Simulation summary

Q: What does r2SCAN meta-GGA give for monoclinic Be$_{4}$Ga$_{8}$Sn$_{4}$As$_{16}$H (P2, #3)?
A: The calculated band gap E$_{g}$ is 0.00 eV.

Q: What does r2SCAN+U give for Ba3CaLaFe5O13 (P4/mmm)?
A: The volume per atom is 13.3 Å3/atom.

Task: estimate the r2SCAN meta-GGA result for cubic Au$_{3}$GaAl$_{8}$ (Pm$\bar{3}$m, #221).
Answer: magnetic moment per atom 0.00 μ_B/atom

Q: What does r2SCAN+rVV10 give for Pb2WO5 (Cc)?
A: The bulk modulus is 63 GPa.

Task: estimate the r2SCAN meta-GGA result for tetragonal Nd$_{4}$Si$_{2}$O$_{7}$Te$_{2}$Se (I4$_{1}$/amd, #141).
Answer: D$_{calc}$ 6.34 g/cm³

Q: What does r2SCAN+rVV10 give for triclinic Cs$_{7}$CaTe$_{5}$F$_{23}$(010) (P$\bar{1}$, #2) (remark: from the mean of two faces 1.4 eV apart; the crystal distorts in a learned potential)?
A: The ionization potential (semilocal DFT) is 4.08 eV and the CBM depth below vacuum (semi-local functional) is 2.10 eV.

Task: estimate the r2SCAN meta-GGA result for orthorhombic NaGdTiO$_{4}$ (Pbcm, #57).
Answer: D$_{calc}$ 5.49 g/cm³, energy above the convex hull of competing phases 13 meV per atom and E$_{coh}$ per atom 6.24 eV per atom

Q: What does r2SCAN meta-GGA give for tetragonal Ru$_{2}$AlSi$_{2}$ (P4/mmm, #123)?
A: The D$_{calc}$ is 6.79 g/cm³, the energy above the convex hull of competing phases is 29 meV per atom, the E$_{coh}$ per atom is 5.78 eV per atom and the Fermi-level density of states is 0.35 per eV per atom.

Task: estimate the HSE06 hybrid DFT result for tetragonal AlTaO$_{4}$ (I$\bar{4}$m2, #119).
Answer: calculated minimum direct band gap 4.06 eV

Q: What does r2SCAN meta-GGA give for orthorhombic FeCoGa$_{6}$ (Cmmm, #65)?
A: The D$_{calc}$ is 7.15 g/cm³, the energy above the convex hull of competing phases is -4 meV per atom, the E$_{coh}$ per atom is 3.45 eV per atom and the Fermi-level density of states is 0.10 per eV per atom.

Q: What does band alignment (HSE06, as a correction to r2SCAN) give for triclinic BaLa$_{6}$O$_{4}$(PO$_{4}$)$_{4}$($\bar{2}$11) (P$\bar{1}$, #2) (against: InP)?
A: The conduction-band discontinuity ΔE$_{C}$ with respect to InP (HSE06 hybrid functional) is 3.45 eV, the E$_{v}$(InP) − E$_{v}$ at the HSE06 level is 1.85 eV and the limiting band-offset barrier for carriers from InP at the most stable face (HSE06) is 1.85 eV.

Task: estimate the r2SCAN+rVV10 result for orthorhombic MgSc$_{2}$HfTe$_{6}$ (Fdd2, #43).
Answer: D$_{calc}$ 5.94 g/cm³, energy above the convex hull of competing phases 57 meV per atom and E$_{coh}$ per atom 4.36 eV per atom